Computed values

According to hybrid DFT (HSE06), TbGaTeO<sub>6</sub> (P312) (remark: 4f levels left out) has a calculated least direct gap of 5.41 eV, a calculated band gap with spin-orbit coupling of 5.18 eV and a calculated least direct gap with spin-orbit coupling of 5.39 eV.